First-principles data

Crystal	Space group	System	Functional	Remark	Result
CoNiPtSi₃	No. 160	-	PET-OMat-S (machine-learned potential)	-	incompressibility 148 GPa
CGeSiSn	No. 9	under 5 GPa pressure	PET-OMAD-S (machine-learned potential)	-	lowest ω_opt(Γ) (< 0 if imaginary) 96.72 cm⁻¹
GeS₃SeZn₂	No. 8	-	PBEsol+D3	doubtful	directionally averaged hole effective mass (harmonic mean) 0.402 m₀
AlCaIr₂Ta	No. 119	-	WC	-	mean atomic volume 19 Å³ per atom